{"formula": "TaWCr2", "sg": "#123", "case": "neutral tantalum monovacancy, 32-atom cell, from the pure elements", "xc": "r2SCAN", "formation energy [eV]": 5.19}
{"formula": "CdZn3S3Se", "sg": "#28", "case": "indium atom occupying a cadmium lattice site, 1 in 4", "xc": "r2SCAN+D3(BJ)+SOC", "remark": "doubtful: it includes the strain energy of another functional's geometry", "substitution energy [eV]": 1.54}
{"formula": "BaIr2As2(101)", "sg": "#139", "case": "15.4 Å film", "xc": "HSE06", "calculated band gap [eV]": 0.00}
{"formula": "BeZnSe2", "sg": "#26", "xc": "HSE06", "formation energy [eV/atom]": -0.88}
{"formula": "HfZrMoZn", "sg": "#99", "xc": "HSE06", "calculated band gap [eV]": 0.00}
{"formula": "pyrite platinum dinitride", "case": "gallium atom occupying a nitrogen lattice site, 1 in 16", "xc": "rVV10", "calculated widest gap near the Fermi level [eV]": 0.335, "calculated gap between filled and empty levels [eV]": 0.000}
{"formula": "Ti4CuZn", "sg": "P4/mmm", "case": "(110) surface, 8.2 Å film", "xc": "MACE-MPA-0 (machine-learned potential)", "surface energy [J/m2]": 1.63}
{"formula": "MnCu2Ga", "sg": "P4/mmm", "case": "neutral Cu-on-Mn antisite, 32-atom cell", "xc": "PBEsol", "density of states within about 0.4 eV of the Fermi level [states/eV per atom]": 0.423, "spin polarisation near the Fermi level [%]": 0.80, "net spin moment of the cell [μB]": 2.998, "largest spin moment on one atom [μB]": 2.965}
{"formula": "Zr2Co3Al(10-10)", "sg": "#194", "case": "4.4 Å film", "xc": "r2SCAN+rVV10", "work function [eV]": 3.62}
{"formula": "sodium manganese orthosilicate", "sg": "#7", "case": "strontium atom occupying a sodium lattice site (site 1 of 2), 1 in 8", "xc": "HSE06", "remark": "doubtful: it includes the strain energy of another functional's geometry", "substitution energy [eV]": 0.54}
{"formula": "Bi6Sb6O6AsS11", "sg": "#35", "xc": "PBEsol+D3", "remark": "doubtful", "largest spin moment on one atom [μB]": 0.000}
{"formula": "Ge3SSeTe", "sg": "Cm", "xc": "PBEsol", "remark": "doubtful: the gap is so narrow that the bands may be inverted", "electron effective mass [m_e]": 0.18}